Calculated properties

r²SCAN predicts that VSe (P63/mmc, No. 194) (+2% biaxial strain in the (0001) plane, other dimensions held) (remark: not the ground state) has an average nearest-neighbor distance ⟨dNN⟩ of 2.717 Å, a shortest V–neighbor distance in the first coordination shell of 2.717 Å and a distance from vanadium to the furthest atom in its first coordination sphere of 3.099 Å.
r²SCAN gives Ti4O5 (I4/m, No. 87) (+2% biaxial strain in the (001) plane, other dimensions held) an average nearest-neighbor distance ⟨dNN⟩ of 2.055 Å, a shortest Ti–neighbor distance in the first coordination shell of 2.031 Å and a distance from titanium to the furthest atom in its first coordination sphere of 2.160 Å.